According to r2SCAN+U, rhombohedral Cu16 In1 La15 O48 (R3) has a shear modulus G of 80 GPa and an elastic modulus of 207 GPa.
At the r2SCAN level, ScAl2Ge2 (P-3m1) shows a shear modulus G of 39 GPa and an elastic modulus of 100 GPa.
According to r2SCAN, trigonal ordered LiBr0.5Cl0.5 (P3m1) has a shear modulus G of 8 GPa and an elastic modulus of 22 GPa.
At the r2SCAN+rVV10 level, cubic Nd4 Sb3 (I-43d) shows a shear modulus G of 33 GPa and an elastic modulus of 86 GPa.